Computed values

ZnInGaO4 (indium gallium zinc oxide) (R3m), Na_In center, ordered approximant, zero net defect charge by r2SCAN meta-GGA => Na off-centering distance d_off 0.32 Å